According to PBEsol, a (10-11)-oriented surface of Bi1 La1 O3 [#148] (film 10.2 angstroms in thickness) has an electron affinity χ of 3.03 eV.
At the r2SCAN+SOC level, the neutral point defect Cu_{Bi} in Bi2 Cu1 Pd9 [#123] (vs. pure elements, 24 atoms/cell) (remark: doubtful: it includes the strain energy of another functional's geometry) shows a formation energy of 1.00 eV.